r2SCAN+rVV10 run on InAlS₃ (space group Cmc2₁), sheet, 1 layer finished: energy of cleavage = 0.3 J/m2
MACE-MPA-0+D3(BJ) (machine-learned potential) run on NbS₂Br₂ (space group C2/m), sheet, 3 layers finished: energy of cleavage = 0.4 J/m2
rev-vdW-DF2 run on 1T-HfTe₂ (space group P-3m1), sheet, 2 layers finished: energy of cleavage = 0.4 J/m2
rVV10 run on NbPo2H (space group R3m), sheet, 1 layer finished: energy of cleavage = 0.5 J/m2
PET-MAD-S 1.6+D3(BJ) (machine-learned potential) run on ordered W₀.₅Mo₀.₅S₂ (space group Pc), sheet, 1 layer finished: energy of cleavage = 0.5 J/m2
rVV10 run on Sn₄PtS₃Se₇ (space group Cm), sheet, 2 layers finished: energy of cleavage = 0.4 J/m2
PET-OMat-S+D3(BJ) (machine-learned potential) run on BaRh2F12 (space group P-1), sheet, 2 layers finished: energy of cleavage = 0.2 J/m2
HSE06+D3 run on SbSeCl (space group R-3m), sheet, 5 layers finished: energy of cleavage = 0.2 J/m2